Calculated properties

With DFT (LDA), we obtain for GeSc₂S₄ in Cmme a conduction-band effective mass of 0.60 m0.

With r²SCAN+D4, we obtain for C30H36Br2N2O4 in P-1 (at 0.5 GPa) (remark: doubtful: the cell isn't fully relaxed) a conduction-band effective mass of 3.75 m0.

With DFT-PBEsol, we obtain for Fr5BrClI3 in P-1 (P1 order with 42% unlike pairs) a conduction-band effective mass of 0.31 m0.

With rVV10, we obtain for C₄H₅BrClN₃ in P1̄ ((001) in-plane biaxial strain of +3%) (remark: doubtful) a conduction-band effective mass of 3.53 m0.

Calculations on Cu2HgSiSe2Te2 in Aem2 with DFT-r2SCAN yield a conduction-band effective mass of 0.08 m0.

Calculations on TeI₄ in I4₁/amd with r²SCAN+D3(BJ) yield a conduction-band effective mass of 1.11 m0.

With mTASK, we obtain for Pb2Mg2SSe3 in P4mm (at 3 GPa) a conduction-band effective mass of 0.32 m0.

With DFT-HSE06, we obtain for YbAsO₄ in I4₁/amd (under uniaxial strain of +3% in the [001] direction) a conduction-band effective mass of 0.42 m0.

With DFT-PBEsol, we obtain for Ni₂SiO₄ in Fd3̄m a conduction-band effective mass of 0.96 m0.

Calculations on Sr₂AsBr in R3̄m with DFT-PBEsol (remark: doubtful) yield a conduction-band effective mass of 0.41 m0.

Calculations on Ge3Cl8 in F-43c (at 4 GPa) with r²SCAN+D3(BJ) yield a conduction-band effective mass of 1.43 m0.

With SCAN, we obtain for Al₂Ga₂PAs₃ in P3m1 (under uniaxial strain of -1% in the [0001] direction) a conduction-band effective mass of 0.16 m0.